1. clean GaAs(110) surface, surface As atom (bonded to 3 Ga, and to Mo of the adsorbate; 0.3 Å below the adsorbate-free surface's top heavy atom) beside intact adsorbed MoO2Cl2, adsorbed at an areal density of 0.74/nm²: r2SCAN+rVV10 shortest As–Ga bond 2.45 angstrom, longest As–Ga bond 2.47 angstrom, distance from surface As to the bonded Mo atom of the adsorbate 2.74 angstrom